Formula	Space group	Functional	Bulk modulus [GPa]
ordered Sr2Se0.5S2.5	Cm, No. 8	GGA-PBEsol	45